Computed values

compound & space group & case & theory & remark & ΔE_sub [eV] \\
\hline
K1 O2 Rh1 & No. 166 & Pt substitutional on Rh (Pt_Rh), 1 in 7 & LAK & doubtful: it includes the strain energy of another functional's geometry & 2.22 \\
Cu1 Ir2 Zn5 & No. 139 & Ru substitutional on Ir (Ru_Ir), 1 in 8 & DFT (PBEsol) & - & 0.26 \\
Ni7 W1 & No. 187 & Pt substitutional on Ni (Pt_Ni) (site 2 of 3), 1 in 21 & DFT (r2SCAN) & doubtful: it includes the strain energy of another functional's geometry & -0.24 \\
4H-Ag & P63/mmc & Ca substituting for Ag (site 2 of 2), 1 in 36 & r2SCAN+D3(BJ) & doubtful & -0.58 \\